Rb2TlAsF6 (space group R3) was studied in r2SCAN, where its mean Bader basin volume (Rb) equals 27.6 Å³, its mean Bader basin volume (Tl) equals 30.3 Å³, its mean Bader basin volume (As) equals 13.4 Å³ and its mean Bader basin volume (F) equals 16.5 Å³.
Within r2SCAN, monoclinic La3Mg2SbO9 (space group #14) is found to have a mean Bader basin volume (La) of 17.8 Å³, a mean Bader basin volume (Mg) of 4.5 Å³, a mean Bader basin volume (Sb) of 8.6 Å³ and a mean Bader basin volume (O) of 13.3 Å³.
triclinic Er2(C2O4)(HPO3)2·4H2O (space group #2) was studied in r2SCAN, where its mean Bader basin volume (Er) equals 12.2 Å³, its mean Bader basin volume (H) equals 3.4 Å³, its mean Bader basin volume (C) equals 4.6 Å³, its mean Bader basin volume (P) equals 3.7 Å³ and its mean Bader basin volume (O) equals 16.0 Å³.
orthorhombic Y3RhPt2In2Sn (space group #38) was studied in r2SCAN, where its mean Bader basin volume (Y) equals 15.2 Å³, its mean Bader basin volume (Rh) equals 22.3 Å³, its mean Bader basin volume (Pt) equals 28.7 Å³, its mean Bader basin volume (In) equals 22.1 Å³ and its mean Bader basin volume (Sn) equals 23.2 Å³.
Within r2SCAN, monoclinic La2PdZn2 (space group #12) is found to have a mean Bader basin volume (La) of 25.3 Å³, a mean Bader basin volume (Pd) of 24.4 Å³ and a mean Bader basin volume (Zn) of 22.0 Å³.
tetragonal Ca2Pd3AuSi4 (space group #115) was studied in r2SCAN, where its mean Bader basin volume (Ca) equals 13.2 Å³, its mean Bader basin volume (Pd) equals 20.2 Å³, its mean Bader basin volume (Au) equals 23.1 Å³ and its mean Bader basin volume (Si) equals 16.8 Å³.
monoclinic V2Pd8Sb (space group #12) was studied in r2SCAN, where its mean Bader basin volume (V) equals 10.3 Å³, its mean Bader basin volume (Pd) equals 16.2 Å³ and its mean Bader basin volume (Sb) equals 17.1 Å³.
Within r2SCAN, tetragonal Ni2Pt6Al (space group #136) is found to have a mean Bader basin volume (Ni) of 10.0 Å³, a mean Bader basin volume (Pt) of 17.0 Å³ and a mean Bader basin volume (Al) of 4.4 Å³.